Calculations on the negatively charged NV defect in cubic SiC with germanium in the cap position, a strain of (+1%, +1%, 0%) and isotopic abundances of 0.7% carbon-13 and 1.8% silicon-29 with VASP (PBE) and PyCCE yield a mean number of nuclear memory spins per centre of 0.240, a Ramsey decay time of 4.15 µs and a Hahn-echo T2 of 2.66 ms.

With VASP (PBE) and PyCCE, we obtain for NV⁻ in diamond with cap Ge+Ge and back Ge at (+2, +2, −2)% strain, 0.57% ¹³C a mean number of nuclear memory spins per centre of 0.167, a Ramsey decay time of 4.14 µs and a Hahn-echo T2 of 1.70 ms.